Simulation summary

compound, space group, case, method, remark, site spin magnetisation (Voronoi-cell integration) [electrons]
ZnGaInO4, No. 10, "Rh_Ga, Ga and Zn ordered in rows, charge 0, spin 1, about Cs symmetry, nucleus: Rh with 5 O at 2.01 to 2.05 Å, part of the defect and with the most spin", DD-PBE0 on HSE06 geometries, -, 1.477
4H-SiC, -, "O_i–Be_Si center, 4H polytype, charge -1, spin 1/2, on the quasi-cubic site of Si, about Cs symmetry, nucleus: C with 3 Si at 1.85 to 1.87 Å and 1 Be at 1.92 Å, 3.06 Å from the atom with the most spin", r2SCAN on HSE06 geometries, -, 0.031
hafnon (HfSiO4), -, "Co_Hf, charge +1, spin 3, about C1 symmetry, nucleus: Co with 5 O at 1.93 to 2.13 Å, part of the defect and with the most spin", PBEsol on HSE06 geometries, "a lower, rearranged state exists; the ground state is unsure", 3.072
GaN, -, "Li_i–Cd_Ga center, charge +1, spin 1/2, about Cs symmetry, nucleus: Cd with 4 N at 2.10 to 2.21 Å and 1 Li at 2.40 Å, part of the defect, 2.19 Å from the atom with the most spin", r2SCAN on HSE06 geometries, -, 0.027